We ran LAK on MoSSe (space group P-3m1) (remark: doubtful: it includes the strain energy of another functional's geometry) and found that its total energy with respect to the P3m1-ordered phase is -0.518 meV per atom. We ran DFT (LDA) on Sn2SSe3 (space group P-3m1) (P-3m1 order with 12% unlike pairs) (remark: doubtful: it includes the strain energy of another functional's geometry) and found that its total energy with respect to the P3m1-ordered phase is 0.050 meV per atom.